{"compound": "Ni5ZnAl2", "space_group": "Cmmm", "method": "GGA-PBEsol", "lowest zone-centre optic mode frequency (negative when imaginary) [cm-1]": 125.4, "dimensionless electron–phonon coupling λel-ph": 0.098, "mean free path of electrons at room temperature [nm]": 19.65}
{"compound": "Pb4GeSn3", "space_group": "Cmm2, No. 35", "system": "+3.6% axial strain along [001] at fixed cross-section", "method": "PET-MAD-S 1.6 (machine-learned potential)", "lowest zone-centre optic mode frequency (negative when imaginary) [cm-1]": 25.53}
{"compound": "ScNbO4", "space_group": "F-43m, No. 216", "system": "at the lattice parameters of AlNbO4", "method": "HSE", "lowest zone-centre optic mode frequency (negative when imaginary) [cm-1]": -268.7}
{"compound": "pyrite-type SiO2", "space_group": "Pa-3, No. 205", "system": "pressurized to 3 GPa", "method": "AM05", "lowest zone-centre optic mode frequency (negative when imaginary) [cm-1]": 322.7, "average ε∞": 4.001, "orientationally averaged refractive index in the long-wavelength limit": 2.000, "refractive index difference ne − no": 0.000, "lab value": "SiO2 (amorphous) at ambient pressure: electronic permittivity = 2.13 (293 K, square of refractive index); SiO2 (amorphous, fused silica glass) at ambient pressure: refractive index = 1.458 (at 589 nm); SiO2 (quartz, P3121) at ambient pressure: size of the birefringence = 0.00906 (single crystal, at 632.8 nm)"}
{"compound": "zinc-blende CuO", "system": "uniaxial strain ε = -1.2% along [110]", "method": "GGA-PBEsol", "lowest zone-centre optic mode frequency (negative when imaginary) [cm-1]": 324.9}
{"compound": "ZrVRu2", "space_group": "Fm-3m, No. 225", "method": "HSE", "lowest zone-centre optic mode frequency (negative when imaginary) [cm-1]": 144.3}
{"compound": "LaAlTe2", "space_group": "Pm, No. 6", "system": "-3.6% axial strain along [001] at fixed cross-section", "method": "r²SCAN", "lowest zone-centre optic mode frequency (negative when imaginary) [cm-1]": 78.75}
{"compound": "Mg2Pb4S3Se3", "space_group": "Cm, No. 8", "method": "r²SCAN", "lowest zone-centre optic mode frequency (negative when imaginary) [cm-1]": 38.54}
{"compound": "NbMo3S2Se6", "space_group": "P3m1, No. 156", "method": "r2SCAN+D3(BJ)", "lowest zone-centre optic mode frequency (negative when imaginary) [cm-1]": 17.02}
{"compound": "Cd5OTe4", "space_group": "I-4m2, No. 119", "method": "PET-OMAD-S (machine-learned potential)", "lowest zone-centre optic mode frequency (negative when imaginary) [cm-1]": 18.15, "lattice thermal conductivity at room temperature, averaged over x, y and z [W/mK]": 0.935, "κph(300 K) perpendicular to the c axis [W/mK]": 1.156, "mean phonon thermal conductivity κph at room temperature, excluding phonon-isotope scattering [W/mK]": 0.939}
{"compound": "alpha-Bi2SeO5", "system": "uniaxial strain ε = +1.6% along [001]", "method": "MACE-MPA-0+D3(BJ) (machine-learned potential)", "lowest zone-centre optic mode frequency (negative when imaginary) [cm-1]": -40.83}
{"compound": "V2Al", "space_group": "I4/mmm, No. 139", "method": "DFT-LDA", "lowest zone-centre optic mode frequency (negative when imaginary) [cm-1]": 268.3}
{"compound": "BeZn4S4Se", "space_group": "R3m, No. 160", "method": "r²SCAN", "lowest zone-centre optic mode frequency (negative when imaginary) [cm-1]": 46.54}
{"compound": "HgZn4Se2Te3", "space_group": "R3m", "method": "r²SCAN", "lowest zone-centre optic mode frequency (negative when imaginary) [cm-1]": 18.44}
{"compound": "CaNi3ZnAl", "space_group": "P2/m, No. 10", "system": "-1.5% axial strain along [100] at fixed cross-section", "method": "GGA-PBEsol", "lowest zone-centre optic mode frequency (negative when imaginary) [cm-1]": 118.3}
{"compound": "NiCuAg3", "space_group": "Cm, No. 8", "system": "pressurized to 16 GPa", "method": "r²SCAN", "lowest zone-centre optic mode frequency (negative when imaginary) [cm-1]": 126.5}
{"compound": "AgGaCl3Br", "space_group": "P1, No. 1", "system": "+2% axial strain along [100] at fixed cross-section", "method": "HSE", "lowest zone-centre optic mode frequency (negative when imaginary) [cm-1]": 23.58}
{"compound": "Ba2P", "space_group": "I4/mmm, No. 139", "method": "HSE", "lowest zone-centre optic mode frequency (negative when imaginary) [cm-1]": -41.72}
{"compound": "Hf3GeO8", "space_group": "Immm, No. 71", "method": "r²SCAN", "lowest zone-centre optic mode frequency (negative when imaginary) [cm-1]": 57.51, "average ε∞": 4.386, "orientationally averaged refractive index in the long-wavelength limit": 2.094}
{"compound": "BaMn2NAs", "space_group": "I4mm, No. 107", "method": "GGA-PBEsol", "lowest zone-centre optic mode frequency (negative when imaginary) [cm-1]": 87.25}
{"compound": "TaSi2C3", "space_group": "P3m1, No. 156", "system": "uniaxial strain ε = +1% along [0001]", "method": "HSEsol", "lowest zone-centre optic mode frequency (negative when imaginary) [cm-1]": 55.93}
{"compound": "BaLa2Pt", "space_group": "R3m, No. 160", "method": "r²SCAN", "lowest zone-centre optic mode frequency (negative when imaginary) [cm-1]": 23.39}
{"compound": "NaSrScF6", "space_group": "P312, No. 149", "method": "r²SCAN", "lowest zone-centre optic mode frequency (negative when imaginary) [cm-1]": 68.15}
{"compound": "CdHgSeTe", "space_group": "R3m", "method": "r²SCAN", "lowest zone-centre optic mode frequency (negative when imaginary) [cm-1]": 19.48}